Task: estimate the PBEsol result for the band of the Ge-O stretch of OH bonded to Ge (one mode per cell) at the reacting site before the step Ge-O-H* + Hf(NMe2)4 → Ge-O-Hf(NMe2)3* + HNMe2 (earlier: GeCl4 binds at O-H and loses Cl as HCl, then H2O replaces the grafted group's Cl with OH, releasing HCl (three times)) on (101)-oriented alpha-cristobalite SiO₂ with 4.9 Q3 Si-OH surface sites per nm² (1.6 nm² cell) (remark: such values missed their lab check in r2SCAN+rVV10).
Answer: harm. freq. 708 cm-1

Task: estimate the r²SCAN+rVV10 result for a loss peak (mostly the N-H stretch of hydrogen-bonded NH bonded to two Si; the lower in wavenumber of 2 such) in the infrared difference spectrum (after less before, reacting groups only, field normal to the surface, 20 cm-1 line width) of the step N-H* + N-Hf(NH2)3* → (N)2Hf(NH2)2* + NH3 (earlier: HfCl4 binds at N-H and loses Cl as HCl, then NH3 replaces the grafted group's Cl with NH2, releasing HCl (three times)) on (0001) face of beta-Si₃N₄ carrying 6.0 NH₂ sites and 6.0 NH sites per nm² (1.5 nm² cell) (remark: such values missed their lab check in r2SCAN+rVV10; the product may have lower forms).
Answer: harm. freq. 3126 cm-1

Task: estimate the r²SCAN+rVV10 result for the band of the umbrella of CH3 bonded to N (mixed with the antisymmetric deformation of CH3 bonded to N; 6 modes per cell) at the reacting site after the step HfCp(NMe2)3 → Hf(C5H5)(NMe2)2* + NMe2* on bare Si(100), with buckled dimers (p(2×2)) (1.2 nm² cell) (remark: the product may have lower forms).
Answer: intensity-weighted mean harmonic frequency 1415 cm-1 and harmonic wavenumber with deuterium substituted for hydrogen 1056 cm-1

Q: What does rev-vdW-DF2 give for the band of the C-C stretch of CH3 bonded to C (the lower in wavenumber of 2 such; 2 modes per cell) at the reacting site before the step O-SiH2(NEt2)* + H2O → O-SiH2(OH)* + HNEt2 (earlier: SiH2(NEt2)2 binds at O-H and loses NEt2 as HNEt2) on amorphous InGaZnO₄ slab bearing 6.9 OH per square nanometer of surface (1.2 nm² cell) (remark: such values missed their lab check in r2SCAN+rVV10; one small patch, and a learned potential made the glass)?
A: The intensity-weighted mean harmonic frequency is 904 cm-1.

Q: What does rev-vdW-DF2 give for the band of the O-H stretch of OH bonded to two Hf (one mode per cell) at the reacting site before the step O-H* + O-MoO2Cl* → (O)2MoO2* + HCl (earlier: MoO2Cl2 binds at O-H and loses Cl as HCl) on OH-terminated monoclinic HfO₂(001) (7.6 bridging OH nm⁻²) (1.1 nm² cell) (remark: such values missed their lab check in r2SCAN+rVV10)?
A: The harm. freq. is 3709 cm-1.

Task: estimate the PBEsol result for the band of the skeletal bend at CH bonded to two C and three Mo (the 2nd highest in wavenumber of 5 such; 2 modes per cell) at the reacting site after the step Pt(MeCp)Me3 → Pt(MeCp)Me2* + Me* on pristine Mo(110) slab (1.1 nm² cell) (remark: such values missed their lab check in r2SCAN+rVV10; other bonds also changed, which the equation doesn't show; the product may have lower forms).
Answer: intensity-weighted mean harmonic frequency 551 cm-1